First-principles data

| crystal | symmetry | system | functional | result |
|---|---|---|---|---|
| Pd5Ba | P6/mmm, no. 191 | - | HSE12 | density of states N(E) averaged over approximately EF ± 0.4 eV 0.528 states/eV per atom |
| TaMo3Se8 | Pmm2 | S substituting for Se (site 3 of 4), 1 in 16 | rVV10 | density of states N(E) averaged over approximately EF ± 0.4 eV 0.340 states/eV per atom |
| V2Ru3Ir3 | Pm | - | BLYP | density of states N(E) averaged over approximately EF ± 0.4 eV 0.960 states/eV per atom |
| Al6TiSc | P4/mmm, no. 123 | point defect Cd_Al (next to 8 Al, 2 Sc and 2 Ti), 1 of 24 replaced | r²SCAN | density of states N(E) averaged over approximately EF ± 0.4 eV 0.368 states/eV per atom |
| PdZnAu5W | Fmm2, no. 42 | - | PBEsol | density of states N(E) averaged over approximately EF ± 0.4 eV 0.608 states/eV per atom |
| La2Pt3NiAl4 | P-4m2 | neutral Pt interstitial, 30-atom cell | SCAN+rVV10 | density of states N(E) averaged over approximately EF ± 0.4 eV 0.625 states/eV per atom |
| Ni2Sc3Mg | P4/mmm, no. 123 | - | PBEsol | density of states N(E) averaged over approximately EF ± 0.4 eV 0.798 states/eV per atom |
| Al2CuO4 spinel | - | point defect Bi_Cu, 1 of 4 replaced | optB88-vdW | density of states N(E) averaged over approximately EF ± 0.4 eV 0.448 states/eV per atom; DOS spin polarization near EF -50.65 %; total spin magnetic moment of the cell 1.806 μ_B; largest local spin magnetic moment μ_spin 0.492 μ_B |